Formula, Functional, Remark, Result
*Mo(NO) → *Mo + *NO on Mo(110), rev-vdW-DF2, -, "molybdenum-oxygen distance in the activated complex (bond being broken) 2.43 Å; abs(ν_imag) at the TS, rigid slab 54 1/cm; net Bader charge on the adsorbate in the activated complex -1.13 e; zero-point energy contribution to the forward activation barrier -0.02 eV"
reaction Mo(OH)* + H* → Mo* + H2O* on Mo/N-terminated β-Mo2N(001), rev-vdW-DF2, "the saddle is only one stage's, and another may be higher; a much lower path may exist; DFT didn't follow the whole path", "molybdenum-oxygen distance in the activated complex (bond being broken) 2.23 Å; d(O–H) at the transition state for the incipient bond 1.21 Å; abs(ν_imag) at the TS, rigid slab 1154 1/cm; net Bader charge on the adsorbate in the activated complex 0.09 e; zero-point energy contribution to the forward activation barrier 0.06 eV"
reaction MoO(OH)* → MoO* + OH* on Mo/Si-terminated tetragonal MoSi2(110), rev-vdW-DF2, -, "molybdenum-oxygen distance in the activated complex (bond being broken) 2.79 Å; abs(ν_imag) at the TS, rigid slab 73 1/cm; net Bader charge on the adsorbate in the activated complex -0.93 e; zero-point energy contribution to the forward activation barrier -0.03 eV"